Simulation summary

At the rev-vdW-DF2 level, SiH2Cl adsorbed on Si-terminated IrSi(011) (axes b < a < c) precovered with 4.4 PF3 per nm² (A = 1.57 nm²) shows a minimum adsorbate–surface Si–Ir distance of 2.32 Å, a minimum adsorbate–surface Cl–Si distance of 2.37 Å, a maximum Si–H bond distance in the adsorbate of 1.49 Å and a length of the Si–Cl bond in the adsorbed state of 2.24 Å.